DFT results

When MgPd₁₅In₄ [P4/mmm] is calculated with DFT-r2SCAN, the V/N is 15.8 Å^3/atom.